{"formula": "WMo2", "sg": "Fmmm", "case": "biaxial ε∥ = +0.75%, (001) plane", "xc": "RPBE", "density of states within about 0.2 eV of the Fermi energy [states/eV per atom]": 0.550, "avg. Fermi velocity vF [10⁵ m/s]": 7.449}
{"formula": "ScVSi2S2", "sg": "P4mm", "xc": "RPBE", "density of states within about 0.2 eV of the Fermi energy [states/eV per atom]": 0.478}
{"formula": "TlNaO", "sg": "P4/nmm", "xc": "DFT (PBEsol)", "density of states within about 0.2 eV of the Fermi energy [states/eV per atom]": 0.315}
{"formula": "YAgOTe", "sg": "P3m1", "xc": "DFT (PBEsol)", "density of states within about 0.2 eV of the Fermi energy [states/eV per atom]": 0.298, "avg. Fermi velocity vF [10⁵ m/s]": 3.106}